{"compound": "HfMnSi", "space_group": "Pnma", "method": "r2SCAN meta-GGA", "shear modulus G [GPa]": 105, "elastic modulus [GPa]": 251}
{"compound": "VMnFeAl", "space_group": "F4̄3m, no. 216", "method": "r2SCAN meta-GGA", "shear modulus G [GPa]": 55, "elastic modulus [GPa]": 141}
{"compound": "Pd7TlB", "space_group": "F-43m", "method": "r2SCAN meta-GGA", "shear modulus G [GPa]": 41, "elastic modulus [GPa]": 113}
{"compound": "IrPtCu₂Zn₄", "space_group": "P4/mmm, no. 123", "method": "r2SCAN meta-GGA", "shear modulus G [GPa]": 58, "elastic modulus [GPa]": 157}
{"compound": "lambda-Ta2O5", "space_group": "Pbam", "method": "r2SCAN meta-GGA", "shear modulus G [GPa]": 95, "elastic modulus [GPa]": 246, "measured": "Ta2O5 (amorphous): Young's modulus 140 GPa (film); Ta2O5 (phase not stated): shear modulus 58 GPa (effective C44 of textured sputtered film, surface acoustic waves)"}
{"compound": "YNiGa", "space_group": "P6̄2m, no. 189", "method": "r2SCAN meta-GGA", "shear modulus G [GPa]": 35, "elastic modulus [GPa]": 94}
{"compound": "Pd₃Sn₇Sb₂", "space_group": "P3m1, no. 156", "system": "nonmagnetic calculation", "method": "r2SCAN meta-GGA", "shear modulus G [GPa]": 23, "elastic modulus [GPa]": 62}
{"compound": "Ce₂EuO₄", "space_group": "Fd3̄m, no. 227", "method": "r2SCAN meta-GGA", "shear modulus G [GPa]": 35, "elastic modulus [GPa]": 94}
{"compound": "Lu₂Cr₄Al₃C₃", "space_group": "C2/m, no. 12", "method": "r2SCAN meta-GGA", "shear modulus G [GPa]": 113.2, "elastic modulus [GPa]": 270}
{"compound": "BaCuGe", "space_group": "P6₃/mmc, no. 194", "method": "r2SCAN meta-GGA", "shear modulus G [GPa]": 22, "elastic modulus [GPa]": 57}
{"compound": "Zr₅Pb₃Se", "space_group": "P6₃/mcm, no. 193", "method": "r2SCAN meta-GGA", "shear modulus G [GPa]": 63, "elastic modulus [GPa]": 159}
{"compound": "Rb₂NbCl₆", "space_group": "I4/mmm, no. 139", "method": "r2SCAN meta-GGA", "shear modulus G [GPa]": 7, "elastic modulus [GPa]": 17}
{"compound": "LuAsS", "space_group": "Pnma, no. 62", "method": "r2SCAN meta-GGA", "shear modulus G [GPa]": 63, "elastic modulus [GPa]": 153}
{"compound": "La₂CdBi₄", "space_group": "P4̄m2, no. 115", "system": "nonmagnetic calculation", "method": "r2SCAN meta-GGA", "shear modulus G [GPa]": 23, "elastic modulus [GPa]": 59}
{"compound": "V₄Cr₂C₃H₃", "space_group": "C2/m, no. 12", "method": "r2SCAN meta-GGA", "shear modulus G [GPa]": 153, "elastic modulus [GPa]": 374}
{"compound": "MgCd2S3", "space_group": "Imm2", "method": "r2SCAN+rVV10", "shear modulus G [GPa]": 17, "elastic modulus [GPa]": 48}
{"compound": "V3Mn3BeSi2", "space_group": "P-62m", "method": "r2SCAN meta-GGA", "shear modulus G [GPa]": 101, "elastic modulus [GPa]": 237}
{"compound": "Li₂CN₂", "space_group": "I4/mmm, no. 139", "method": "r2SCAN meta-GGA", "shear modulus G [GPa]": 15.4, "elastic modulus [GPa]": 42}
{"compound": "C15 HfCr₂", "method": "DFT (PBE)", "shear modulus G [GPa]": 69.5, "elastic modulus [GPa]": 186}
{"compound": "Ge₂SiO₆", "space_group": "Pmc2₁, no. 26", "method": "r2SCAN+rVV10", "shear modulus G [GPa]": 47}
{"compound": "PbPtTe", "space_group": "Pca2₁, no. 29", "method": "r2SCAN+rVV10", "shear modulus G [GPa]": 45, "elastic modulus [GPa]": 118}
{"compound": "HfSiS", "space_group": "P4/nmm, no. 129", "method": "r2SCAN meta-GGA", "shear modulus G [GPa]": 99, "elastic modulus [GPa]": 240}
{"compound": "LiScSn", "space_group": "P63/mmc", "system": "no spin", "method": "r2SCAN meta-GGA", "shear modulus G [GPa]": 52, "elastic modulus [GPa]": 121}
{"compound": "RhIr3S6", "space_group": "Pc", "method": "r2SCAN meta-GGA", "shear modulus G [GPa]": 101, "elastic modulus [GPa]": 256}
{"compound": "Hf₃Ir₂Pt₇", "space_group": "P4/mmm, no. 123", "method": "r2SCAN meta-GGA", "shear modulus G [GPa]": 122.1, "elastic modulus [GPa]": 317}
{"compound": "ScRu₂Si", "space_group": "Fm3̄m, no. 225", "method": "r2SCAN meta-GGA", "shear modulus G [GPa]": 77, "elastic modulus [GPa]": 207}
{"compound": "Li₆CuSi₂", "space_group": "P3m1, no. 156", "method": "DFT (PBE)", "shear modulus G [GPa]": 33, "elastic modulus [GPa]": 80}
{"compound": "SmZn₂", "space_group": "Imma, no. 74", "method": "DFT (PBE)", "shear modulus G [GPa]": 27, "elastic modulus [GPa]": 70}
{"compound": "Be₁₀Mn₃O₁₆", "space_group": "P2/m, no. 10", "method": "r2SCAN+U", "shear modulus G [GPa]": 149, "elastic modulus [GPa]": 365}
{"compound": "Li₄BeZnGe₂", "space_group": "P6̄m2, no. 187", "method": "r2SCAN meta-GGA", "shear modulus G [GPa]": 45.6, "elastic modulus [GPa]": 104}
{"compound": "MgAl₂O₄", "space_group": "Pmma, no. 51", "method": "r2SCAN meta-GGA", "shear modulus G [GPa]": 120, "elastic modulus [GPa]": 298, "measured": "MgAl2O4 (spinel, Fd-3m): shear modulus 108 GPa (single crystal, 298 K, Hill average from single-crystal elastic constants), Young's modulus 240 GPa (ceramic, 293 K)"}
{"compound": "LiCaAs", "space_group": "Pnma", "method": "r2SCAN meta-GGA", "shear modulus G [GPa]": 37, "elastic modulus [GPa]": 87}